Simulation summary

| Formula | Symmetry | System | Theory | Result |
|---|---|---|---|---|
| CrNiO4 | Cmcm, No. 63 | - | DFT-r2SCAN | formation energy -1.65 eV/atom |
| Sr5La6Nb4O24 | I41/a | - | DFT-HSE06 | calculated least direct gap 4.68 eV; calculated band gap with spin-orbit coupling 4.67 eV; density 6.06 g/cm³; energy above competing phases 23 meV/atom |
| CuBaSiTe3 | Pc, No. 7 | - | DFT-r2SCAN | formation energy -0.80 eV/atom |
| Zn6Ba3Si4TeO20 | C2/m, No. 12 | - | DFT-HSE06 | calculated least direct gap 4.82 eV |
| KTe | P63/mmc | - | DFT-HSE06 | calculated band gap 0.00 eV |
| Pb2Sb2O7 | Ima2 | - | DFT-HSE06 | calculated band gap 3.19 eV |
| ZnHf3N | Cmcm, No. 63 | - | DFT-r2SCAN | density 12.53 g/cm³; energy above competing phases -48 meV/atom; cohesive energy 6.05 eV/atom; states at Fermi level 0.61 per eV per atom |
| Pd3LaSe4 | Pm-3n, No. 223 | - | DFT-r2SCAN | formation energy -0.99 eV/atom |
| Ir2Ta2Ca | I4/mmm, No. 139 | (001) face | DFT-r2SCAN | work function 3.15 eV |
| ZrTi3C2 | P-3m1 | - | DFT-r2SCAN | formation energy -0.67 eV/atom |
| Fe8Ba6S15 | I4/m, No. 87 | - | DFT-HSE06 | calculated band gap 1.15 eV |
| Pt5Mn | Cmmm, No. 65 | (010) face | DFT-r2SCAN | surface energy 1.89 J/m2 |